Simulation summary

Q: What does MACE-MPA-0 (machine-learned potential) give for CaMgPb₂P₄ (Aem2, orthorhombic)?
A: The E_f is -0.1 eV atom⁻¹.

Q: What does SOGGA give for Ir₄AgCu (Amm2, orthorhombic) (remark: doubtful: it includes the strain energy of another functional's geometry)?
A: The E_f is 0.4 eV atom⁻¹.